Calculated properties

| Crystal | Space group | Case | Functional | Remark | Result |
|---|---|---|---|---|---|
| tetragonal dizirconium silicide (Zr$_2$Si) | I4/mcm | - | MS-PBEl | - | density of states within about 0.4 eV of the Fermi level 0.569 states/eV per atom |
| tetragonal LaYIr$_2$P$_2$O$_2$ | P4mm | substitutional selenium on the phosphorus site (site 1 of 2), substituted fraction x = 1/8 | PBEsol | - | density of states within about 0.4 eV of the Fermi level 0.272 states/eV per atom |
| tetragonal Mg$_2$ZnIn$_8$ | P4/mmm | neutral zinc antisite on the magnesium site, supercell of 33 atoms | PBEsol | - | density of states within about 0.4 eV of the Fermi level 0.437 states/eV per atom |
| GeSbTe$_3$ | - | substitutional arsenic on the germanium site in a sheet, with 14.3% arsenic | HLE17 | doubtful: the run may have ended in a false, metastable or unconverged electronic or spin state | density of states within about 0.4 eV of the Fermi level 0.595 states/eV per atom |
| Sc3UCo6Ge2 | P3m1 | - | r2SCAN | - | density of states within about 0.4 eV of the Fermi level 0.977 states/eV per atom |
| tetragonal Ca$_2$Zn$_3$GaGe$_4$ | P$\bar{4}$m2 | - | AM05 | - | density of states within about 0.4 eV of the Fermi level 0.244 states/eV per atom |
| tetragonal Y$_2$Pt$_2$Sn | P4/mbm | - | HSE06 | - | density of states within about 0.4 eV of the Fermi level 0.376 states/eV per atom |
| cubic neptunium dihydride (NpH$_2$) | Fm$\bar{3}$m | substitutional tantalum on the neptunium site, substituted fraction x = 1/16 | HSE06 | not the ground state | density of states within about 0.4 eV of the Fermi level 0.199 states/eV per atom; spin polarisation near the Fermi level -8.57 %; net spin moment of the cell 59.99 μB; largest spin moment on one atom 3.163 μB |